crystal  symmetry  system  measured  method  result
3C-SiC (110) surface  -  slab thickness 7.7 Å, H-passivated  -  DFT (PBEsol)  surface energy referenced to the bulk and molecular H₂ -0.032 J m-2
PbGeO₃ (001) surface  C2/m, #12  d_slab = 6.7 Å  -  DFT (PBEsol)  average nearest-neighbour interatomic distance 1.954 Å; z_max − z_min of the slab's atomic positions 4.293 Å; shortest interatomic distance d_min 1.859 Å
FeCoSeTe  Pmm2  -  -  DFT-LDA  density of electronic states g(E) within roughly 0.2 eV on either side of the Fermi level 0.549 states/eV per atom; average Fermi velocity 3.223 10⁵ m/s
Sb₂Te₃  Pnma, #62  freestanding sheet, 1 ML  -  PBE+D3(BJ)  cleavage energy Ecl 0.45 J m-2
Bi₃SbS₂Te₄  Cm, #8  -  -  DFT-LDA  mean atomic volume 29.2 Å3/atom
HfZrSn₄S₈Se₄  Cm, #8  -  -  HSE06 hybrid DFT  calculated band gap Eg 1.31 eV
W₃Mo₂  Fmmm, #69  -  -  EAM (force field)  mean atomic volume 15.8 Å3/atom
Be4HfTi3Si4  P2/m  neutral C interstitial, 24-atom cell  -  DFT (PBEsol)  largest host-atom relaxation distance 0.388 Å
MgGeN2  P3m1  (11-20) surface, 8.0 Å film  -  HSE06 hybrid DFT  ionisation energy 5.70 eV
In (10-10) surface  P6₃/mmc, #194  d_slab = 8.7 Å  In (I4/mmm): work function = 4.09 eV (polycrystal, photoelectric effect)  PBE+D3  E_vac − EF 3.92 eV
SiGe7  Amm2  neutral Ge vacancy (site 4 of 5), 32-atom cell, Si-rich  -  MACE-MPA-0 (machine-learned potential)  defect formation energy 1.89 eV
Ti₃ZrSe₇Te  -  freestanding sheet  -  DFT (PBEsol)  E_vac − EF 5.27 eV
ZrTiS2Se2  P3m1  As substituting for Se (next to 3 Zr), under -3% of biaxial strain in the (0001) plane, 25% As  -  DFT-LDA  calculated HOMO-LUMO gap 0.000 eV
SnS₂  Fd-3m, #227  neutral Cuᵢ, 24-atom simulation cell, S-rich chemical potentials  -  DFT (PBEsol)  defect formation energy -0.35 eV
GeSb₂Te₄ (10-11) surface  R-3m, #166  d_slab = 7.3 Å  -  DFT (PBE)  density of electronic states g(E) within roughly 0.2 eV on either side of the Fermi level 0.483 states/eV per atom
CuPt-ordered GaAlAs₂  R3m, #160  Si(Ga), sublattice concentration 1/7  -  r²SCAN+D3(BJ)  calculated widest gap in the density of states around EF 1.025 eV; calculated HOMO-LUMO gap 0.000 eV